Within r²SCAN+SOC, Sc incorporated on the Ca sublattice in CaTiNbIr$_{2}$ (space group I$\bar{4}$m2, no. 119) (sublattice concentration 1/5) (remark: doubtful: it includes the strain energy of another functional's geometry) is found to have a substitutional energy of 0.03 eV.
Ga incorporated on the Ti sublattice in ZrTiSnS$_{6}$ (space group P3m1, no. 156) (sublattice concentration 1/4) was studied in r²SCAN+rVV10, where its substitutional energy equals 3.74 eV.
Within mBEEF, Zn incorporated on the Pb sublattice in scrutinyite (PbO$_{2}$) (sublattice concentration 1/8) (remark: doubtful: it includes the strain energy of another functional's geometry) is found to have a substitutional energy of 2.49 eV.
Within DFT-r2SCAN, Au incorporated on the Bi sublattice (3-fold site) in laitakarite (Bi$_{4}$Se$_{3}$) (sublattice concentration 1/16) (remark: doubtful: it includes the strain energy of another functional's geometry) is found to have a substitutional energy of 0.91 eV.